Computed values

crystal & symmetry & case & functional & remark & result \\
\hline
Ca2NI & P63/mmc & Vac_{N}⁰, 32 atoms/cell & r2SCAN meta-GGA & doubtful: the moment doesn't fit the electron count, so bands are partly filled on this k-mesh & net spin moment of the cell 0.872 μB; largest spin moment on one atom 0.033 μB \\
CuHf2Bi3 & P-4m2 & Vac_{Bi}⁰ (5-fold site), 24-atom cell, chemical potentials of the pure elements & r2SCAN meta-GGA & - & formation energy 2.10 eV \\